Calculated properties

Task: estimate the PBEsol result for BiSbSiO$_{5}$ (Cm).
Answer: transverse speed of sound in a polycrystal 2.650 km/s and elastic Debye temperature 365.8 K

Q: What does EAM (force field) give for TaNiCo$_{4}$ (F$\bar{4}$3m)?
A: The shear modulus (Hill average) is 65.27 GPa, the Young's modulus (Hill average) is 174.5 GPa, the elastic constant C11 is 241.8 GPa, the elastic constant C12 is 146.1 GPa, the elastic constant C44 is 80.37 GPa and the highest zone-centre vibration of the computed cell is 467.9 cm⁻¹.

Task: estimate the PBEsol result for In$_{5}$GaP$_{4}$As$_{2}$ (P3m1).
Answer: shear modulus (Hill average) 31.33 GPa, Young's modulus (Hill average) 80.79 GPa, elastic constant C11 110.6 GPa, elastic constant C12 42.83 GPa, elastic constant C13 36.45 GPa and elastic constant C33 123.5 GPa

Q: What does r2SCAN give for YScIn$_{2}$N$_{4}$ (C2/m) (remark: without LO-TO splitting)?
A: The highest zone-center phonon is 595 cm-1.

Q: What does PBEsol give for CuPS$_{3}$ (P4$_{2}$/mnm) (at 4 GPa)?
A: The volume is 18.1 Å³/atom.

Task: estimate the PET-OMAD-S (machine-learned potential) result for Y$_{3}$LuB$_{4}$ (Cm).
Answer: formation energy -0.41 eV/atom

Q: What does PBEsol on HSE06 bands + SOC give for ZrSSe (P3m1) ((0001) biaxial strain, ε = +1%)?
A: The electron mobility at 300 K (mean over directions) is 24.06 cm²/(V s), the electron mobility at 300 K (in the strained plane, on average) is 30.50 cm²/(V s), the electron mobility at 300 K (normal to the strained plane) is 11.17 cm²/(V s), the hole mobility at 300 K (mean over directions) is 37.14 cm²/(V s), the hole mobility at 300 K (in the strained plane, on average) is 28.61 cm²/(V s) and the hole mobility at 300 K (normal to the strained plane) is 54.21 cm²/(V s).

Task: estimate the BEEF-vdW result for LuSc$_{2}$InN (P4/mmm).
Answer: calculated band gap 0.00 eV

Q: What does HSE06 give for Li$_{3}$AgTe (P6$_{3}$/m)?
A: The lowest optical phonon at the zone centre (negative if imaginary) is -65.69 cm⁻¹.

Q: What does PET-OMat-S+D3(BJ) (machine-learned potential) give for OsSi$_{4}$P$_{4}$ (P1) (-3% uniaxial deformation along [010])?
A: The energy relative to the unstrained cell is 9.870 meV/atom and the uniaxial stress, positive in tension is -6.392 GPa.

Task: estimate the r2SCAN result for TaAgCo$_{4}$ (F$\bar{4}$3m) (same cell size and shape as TaRhCo$_{4}$).
Answer: magnetic moment 0.94 μB/atom

Q: What does MACE-MPA-0 (machine-learned potential) give for Pd$_{3}$Si$_{2}$ (R$\bar{3}$m) ((0001) biaxial strain, ε = -1.2%) (remark: without LO-TO splitting)?
A: The highest zone-center phonon is 333 cm-1.